{"formula": "pre-reactive complex for the protonolysis reaction Al(C2H5)2F + HF → Al(C2H5)F2 + C2H6 in the gas phase", "case": "multiplicity = 1", "xc": "ωB97X-D3(BJ)", "aluminum–carbon distance for the bond that the reaction cleaves [Å]": 1.95, "Mayer bond index of the Al-C bond that the reaction cleaves": 1.05, "hydrogen–fluorine distance for the bond that the reaction cleaves [Å]": 0.96, "Mayer bond index of the H-F bond that the reaction cleaves": 0.83, "Al-F internuclear distance for the bond formed in going from reactants to products [Å]": 2.11, "Mayer bond index of the Al-F bond that the reaction creates": 0.33}